DFT results

GaAg$_2$CoSc$_4$ [R-3m], keeping the Sc$_4$CoCu$_2$Ga lattice by DFT (r2SCAN) → mean distance to the nearest neighbour 2.719 Å, mean distance from the Ag site to its 14 nearest neighbours 2.987 Å
Tl$_3$RuY$_3$Ge$_2$ [P-62m] by optB88-vdW → density of states within about 0.2 eV of the Fermi level 0.380 states/eV per atom
Zr3Pt4As4 [I-42m], on the lattice of Zr3Pt4Sb4 by DFT-LDA (remark: doubtful: the gap is so narrow that the bands may be crossed or inverted) → theoretical smallest direct gap 0.085 eV
Sn2GeTeSe3 [P1], P1 order with 46% unlike pairs by hybrid DFT (HSE06) → density of states within about 0.4 eV of the Fermi level 0.287 states/eV per atom
La$_2$N [P6$_3$mc] by DFT-LDA → density of states within about 0.2 eV of the Fermi level 0.942 states/eV per atom
V3TaS2Se4Te2 [P3m1] by rev-vdW-DF2 → formation energy -0.71 eV per atom
ScInAlN3 [P3m1] by DFT (PBEsol) → hole mass (harmonic mean over directions) 0.522 m_e
La2PdAl [P4/mmm] by PBEsol+SOC → density of states within about 0.2 eV of the Fermi level 0.868 states/eV per atom
LiHS (lithium hydrogen sulfide) [Pmc2$_1$] by DFT (r2SCAN) → formation energy -0.88 eV per atom [experiment: LiHS (phase not stated): formation enthalpy -60.1 kcal/mol (298 K)]
Ta$_3$SBr$_7$ [Cm], uniaxial strain ∥ [010]: +3% by OFR2 → reflectance at 589 nm 24.67 %, refractive index at 589 nm 2.918, extinction coefficient at 589 nm 0.381, refractive index at 193 nm 2.569, extinction coefficient at 193 nm 1.466
ordered Mg$_{0.5}$Cd$_{0.5}$S [P-4m2] by WC → theoretical band gap 1.94 eV
rutile vanadium(IV) oxide, uniaxial strain ∥ [110]: +1.2% by hybrid DFT (HSE06) → largest spin moment on one atom 1.024 μB